First-principles data

Calculations on an N atom (bonded to 2 C, and to Al of the surface) of intact adsorbed pyridine on F/AlN(0001) at θ = 0.75 F per surface Al (adsorbed at a surface density of 1.00 × 10¹⁴ per cm²) with r²SCAN ΔSCF on r²SCAN+rVV10 geometries (remark: its lab check passed, but had no case like this; the slab has an unscreened polarization field; the slab's own field lowers the top's lines by roughly 0.55 eV against the substrate's; a bond of the surface opens) yield a BE(N 1s) relative to E_vac of the surface prior to adsorption (single-line experimental calibration) of 405.87 eV, a XPS chemical shift of N 1s from the substrate component of 2.54 eV and a N 1s initial-state shift vs. the substrate line of 1.90 eV.
Calculations on a surface N atom (bonded to 4 Si; 1.9 Å below the adsorbate-free surface's top heavy atom; one of 3 alike) beside intact adsorbed SiMe3(NMe2) on bare β-Si3N4(10-10) (coverage 0.76 per nm²) with HSE06 ΔSCF on r²SCAN+rVV10 geometries (remark: its lab check passed, but had no case like this; a bond of the surface opens) yield a BE(N 1s) relative to E_vac of the surface prior to adsorption (single-line experimental calibration) of 404.20 eV and a XPS chemical shift of N 1s from the substrate component of 0.62 eV.